Calculations on ScAu4 (I4/m) with SG4 yield a density of states within about 0.4 eV of the Fermi level of 0.260 states/eV per atom and a highest zone-centre vibration of the computed cell of 235.5 cm⁻¹.

Calculations on FePdPt2 (P4/mmm) (-1.5% uniaxial strain along [110]) with HSE06 (remark: without LO-TO splitting) yield a top optical phonon of 222 cm⁻¹.

Calculations on Ba4AsTe2I (I4/mmm, #139) with PBE0+SOC yield a calculated smallest direct gap of 2.025 eV.

Calculations on ordered Ge0.25Si0.75 (P-4m2, #115) (at p = 6 GPa) with HSE03 yield a calculated smallest direct gap of 0.966 eV.

Calculations on HgLi2SiSe2Te2 (Fmm2, #42) with r2SCAN yield a lowest optical phonon at the zone centre (negative if imaginary) of 20.81 cm⁻¹.

Calculations on Pb4SnSe3Te2 (R3m) with PBEsol yield a volume of 30 Å³ per atom.

With TM, we obtain for SnCSi (Imm2) a density of states within about 0.2 eV of the Fermi level of 0.198 states/eV per atom.

Calculations on CuYO2 (C2/m, #12) with PBEsol yield a highest zone-centre vibration of the computed cell of 675.4 cm⁻¹.

With TASK, we obtain for Rh2WMg (P4/mmm, #123) (+4.5% biaxial (100) strain at constant perpendicular cell length) a density of states within about 0.2 eV of the Fermi level of 0.638 states/eV per atom and a mean Fermi velocity of 4.971 10⁵ m/s.

With LDA, we obtain for LiRuO3 (P21/m) (remark: doubtful: it includes the strain energy of another functional's geometry) an energy of formation of -1.5 eV per atom.

Calculations on CuK4RbO2Te (P4/mmm, #123) with r2SCAN+D4 yield a lowest optical phonon at the zone centre (negative if imaginary) of 64.99 cm⁻¹, a mean electronic relative permittivity of 3.221 and a long-wavelength refractive index (mean over directions) of 1.795.

Calculations on CuAgTi2 (P4mm, #99) with HSE06 yield a volume of 16 Å³ per atom.

With Stillinger-Weber (force field), we obtain for CdZn2Te3 (P3m1) (at 1.5 GPa) (remark: without LO-TO splitting) a top optical phonon of 278 cm⁻¹.

Calculations on Sr2Mg2HfScAu4 (C222) with PET-OMat-S (machine-learned potential) yield a shear modulus (Hill average) of 16.82 GPa, a Young's modulus (Hill average) of 45.94 GPa, a Poisson's ratio (Hill average) of 0.365, a longitudinal speed of sound in a polycrystal of 3.100 km/s, a transverse speed of sound in a polycrystal of 1.427 km/s and an elastic Debye temperature of 164.1 K.

With PET-OMat-S (machine-learned potential), we obtain for RuNb5 (P4/mmm, #123) (-0.8% [100] uniaxial strain) a volume of 18 Å³ per atom.

With MS-B86bl, we obtain for AgPt2Pd2Ba (Imm2, #44) (remark: doubtful: it includes the strain energy of another functional's geometry) an energy of formation of -0.3 eV per atom.

With r2SCAN, we obtain for AuCu2Sn (P3m1) (remark: without LO-TO splitting) a top optical phonon of 216 cm⁻¹.

With r2SCAN, we obtain for RbNa2SbSeS3 (Cm) a mean distance from the Rb site to its 18 nearest neighbours of 3.946 Å.

Calculations on K2S2O5 (P2_1/m, #11) (under biaxial strain of -2.25% in the (001) plane) with HSE06 yield a calculated smallest direct gap of 4.985 eV, an energy relative to the unstrained cell of 2.529 meV/atom and a mean in-plane stress, positive in tension of -0.860 GPa.

With rVV10, we obtain for SiSSe (Ima2, #46) (remark: doubtful: it relaxed to a cell whose proportions differ from the given one's by over 8%) a lowest optical phonon at the zone centre (negative if imaginary) of 66.02 cm⁻¹.

Calculations on In3Al2P3As2 (R3m) with r2SCAN yield a lowest optical phonon at the zone centre (negative if imaginary) of 39.18 cm⁻¹, a mean lattice thermal conductivity at 300 K of 21.03 W/(m K), a lattice thermal conductivity across the c axis at 300 K of 25.77 W/(m K) and a mean lattice thermal conductivity at 300 K with a single isotope of each element of 21.07 W/(m K).

Calculations on scheelite-type MoCaO4 (under biaxial strain of +1% in the (110) plane) with HSE06 yield a lattice constant c of 11.57 Å, a density of 4.168 g/cm³, a mean distance to the nearest neighbour of 1.881 Å, a shortest distance from O to its first shell of neighbours of 1.762 Å, a longest distance from O to its first shell of neighbours of 1.765 Å and a strain normal to the (110) plane of -0.724 %. In experiments on unstrained MoCaO4 (I41/a), a = 5.23, c = 11.44 Å. In experiments on unstrained MoCaO4 (tetragonal 4/m, I41/a), the density is 4255 kg/m³ (single crystal).

Calculations on AlCaNaH6 (F-43m, #216) with PET-OMAD-S+D3(BJ) (machine-learned potential) yield a shear modulus (Hill average) of 35.69 GPa, a Young's modulus (Hill average) of 86.49 GPa, an elastic constant C11 of 99.89 GPa, an elastic constant C12 of 25.06 GPa, an elastic constant C44 of 34.58 GPa and a Poisson's ratio (Hill average) of 0.212.

Calculations on Zr3O2S (P6_3/mmc, #194) with MACE-MPA-0 (machine-learned potential) yield a shear modulus (Hill average) of 60.18 GPa, a Young's modulus (Hill average) of 164.3 GPa, an elastic constant C11 of 271.7 GPa, an elastic constant C12 of 170.1 GPa, an elastic constant C13 of 164.0 GPa and an elastic constant C33 of 288.5 GPa.